At the transition-state theory on rev-vdW-DF2//r2SCAN+rVV10 level, Hf(NO3)4 adsorbed on a full inhibitor layer of acetylacetone (enol) (bound by Hacac → C5H7O2* + ½ H2; 2.7 per nm²), less one molecule per cell, on bare Cu(111) (1.48 nm² cell, gas at 10 Pa) (remark: not checked against measurements; with estimated vibrations) shows a log10 of the equilibrium fractional coverage by the intact molecule, ignoring reactions (250 °C) of -0.8.